First-principles data

- SnGe2SiSe8 in #81, (100) biaxial strain, ε = -0.5%: HSE06 theoretical energy gap 2.7 eV